Simulation summary

| Compound | Symmetry | Case | Functional | Result | lab value |
|---|---|---|---|---|---|
| La3In2Ga | P-3m1 | - | PBEsol | lattice constant a 5.420 Å; lattice constant c 6.660 Å; density 7.018 g/cm³; mean distance to the nearest neighbour 3.290 Å | - |
| Hg3PI3 | Pm, no. 6 | - | r2SCAN | lattice constant a 7.469 Å; lattice constant b 4.539 Å; lattice constant c 7.510 Å; density 6.618 g/cm³; mean distance to the nearest neighbour 2.638 Å; β of the conventional cell 92.72 ° | - |
| solid hydrogen peroxide (HO) | - | under biaxial strain of +1.6% in the (110) plane | HSE06+D3 | lattice constant a 4.043 Å; lattice constant c 7.745 Å; density 1.785 g/cm³; mean distance to the nearest neighbour 0.992 Å; shortest distance from H to its first shell of neighbours 0.991 Å; longest distance from H to its first shell of neighbours 0.992 Å | unstrained HO (solid, P41212): density = 1.6436 g/cm³ (273 K); unstrained HO (tetragonal, P41212): a = 4.03, c = 8.04 Å |
| BaSrPtGe | R3m, no. 160 | - | r2SCAN | lattice constant a 4.440 Å; lattice constant c 25.62 Å; density 5.611 g/cm³; mean distance to the nearest neighbour 2.920 Å | - |